Simulation summary

According to r2SCAN, the (101) surface of VMo₄GeSi₂ (No. 140) (10.8 Å film) has a mean nearest-neighbour distance of 2.526 Å, a distance between the top and bottom atomic planes of the slab of 9.524 Å and a shortest nearest-neighbor distance of 2.391 Å.

At the OFR2 level, Ti2TaW2Mo4 (C2/m) (remark: doubtful: it includes the strain energy of another functional's geometry) shows a formation enthalpy of -0.12 eV atom⁻¹.

At the PBEsol level, a neutral silicon-on-cobalt antisite in YCoSi (No. 129) (24-atom cell) shows a mean outward relaxation of the nearest neighbours around the defect of 0.106 Å and a maximum displacement of a host atom from its unrelaxed position of 0.121 Å.

According to r2SCAN, a silicon-for-gallium substitution (site 2 of 3) in ScFe₆Ga₆ (No. 12) (1 in 12) has an average DOS within approximately ±0.4 eV of the Fermi level of 0.465 states/eV per atom, a spin polarisation near the Fermi level of 0.60 %, a total spin moment per cell of 26.62 Bohr magnetons and a maximum site-projected spin moment of 2.479 Bohr magnetons.

At the r²SCAN+SOC level, the (100) surface of BaMgPtGe₂ (No. 119) (6.6 Å film) (remark: doubtful: it includes the strain energy of another functional's geometry) shows a surface energy σ of 0.91 J/m^2.

At the r²SCAN+D4 level, a neutral In vacancy in In2S3 (Cm) (35-atom cell) shows a total spin moment per cell of 1 Bohr magnetons and a maximum site-projected spin moment of 0.381 Bohr magnetons.

At the PBEsol level, the (001) surface of Cs₂PaF₇ (No. 15) (10.4 Å film) shows an ionization energy of 7.82 eV.

At the HSE06 level, an antimony-for-gold substitution in A15 V₃Au (No. 223) (12.5% Sb) shows an average DOS within approximately ±0.4 eV of the Fermi level of 0.698 states/eV per atom.